| Compound | Case | Functional | Remark | O 1s core-level binding energy shift relative to the O average in the defect-free film [eV] |
|---|---|---|---|---|
| amorphous InGaZnO4 (cooled at 270 K/ps) | O atom (neighbours Zn at 2.00 Å (which has 4 O), Zn at 2.00 Å (4 O), In at 2.11 Å (4 O), In at 2.16 Å (5 O); 2.52 Å from the defect) at an O vacancy holding one H (charge +1; as H on metal; the missing O was bonded to 1 In, 1 Ga and 1 Zn; nearest metals Ga at 2.0 Å, In at 2.1 Å, Zn at 2.7 Å, In at 3.1 Å and Ga at 3.4 Å) | LAK ΔSCF on r2SCAN geometries | not checked against measurements; a learned potential made the glass; without the cell's charged background, about 0.2 eV higher per unit of positive charge | 0.48 |